Q: What does HSE06 give for the (F_i–V_Si) defect complex in 4H-carborundum (4H polytype, charge -2, spin 1/2, on the quasi-cubic site of Si, about Cs symmetry, nucleus: C with 3 Si at 1.77 Å, 3.55 Å from the atom with the most spin, mean of 2 alike)?
A: The principal ¹³C hyperfine value (smallest in size) is 3.74 MHz, the principal ¹³C hyperfine value (middle in size) is 3.80 MHz, the principal ¹³C hyperfine value (largest in size) is 19.5 MHz and the core-polarization part of the isotropic ¹³C hyperfine coupling is -5.76 MHz.